DFT results

When CuHf<sub>2</sub>V<sub>3</sub> [R-3m] is calculated with PBEsol+DMFT, the largest long-lived d-shell local moment in the paramagnetic state is 0.352 μ_B, the largest unscreened (instantaneous) d-shell local moment is 1.958 μ_B and the mass enhancement m*/m is 1.260.

We ran r²SCAN+D3(BJ) on C2H8ClN5O [P-1] (-4.5% uniaxial strain along [001]) and found that its theoretical bandgap is 4.74 eV.

When AlGaHgSe<sub>3</sub>Te [P1] is calculated with LDA, the theoretical minimum direct band gap is 0.951 eV.

We ran evGW0@r²SCAN on Bi<sub>6</sub>O<sub>8</sub>Se [R-3] (lattice parameters set to Bi<sub>6</sub>O<sub>8</sub>S values) and found that its absorption edge at α = 10 μm⁻¹ is 3.346 eV, its R at 589 nm is 21.23 %, its n at 589 nm is 2.709, its extinction coefficient at 589 nm is 0.000, its n at 193 nm is 2.059 and its extinction coefficient at 193 nm is 1.706.

We ran r2SCAN on AlCa<sub>6</sub>O<sub>2</sub>Sn [Fm-3m] and found that its mean atomic volume is 22.5 Å³ per atom.

We ran PBEsol on Al<sub>5</sub>Sr<sub>2</sub>Zn<sub>3</sub> [P-4m2] ((110)-plane biaxial strain: +3%) and found that its density of states within about 0.2 eV of the Fermi energy is 0.379 states/eV per atom, its ΔE vs. the undeformed cell is 12.42 meV atom⁻¹ and its direction-averaged in-plane stress σ<sub>ip</sub> (positive for tension) is 3.218 GPa.

When HfS<sub>2</sub>Se<sub>2</sub>Ta [C2/m] ((100) plane strained biaxially by -2.25%, remaining dimensions unchanged) is calculated with OFR2, the theoretical bandgap is 0.00 eV.

We ran HSE12s on Cl<sub>6</sub>Mg<sub>2</sub>Pb [P-31m] and found that its theoretical minimum direct band gap is 5.290 eV and its median optical transition energy is 10.39 eV.